HSE06 gives fluorine substituting for selenium (F_Se) in zinc-blende ZnSe (F-43m) a nearest-neighbour distance d_NN of F (neighbour: Zn), charge +1 of 2.02 Å, a Δr(F) from the lattice site, q = +1 of 0.63 Å, a nearest-neighbour distance d_NN of F (neighbour: Zn), charge -1 of 1.99 Å and a Δr(F) from the lattice site, q = -1 of 1.09 Å.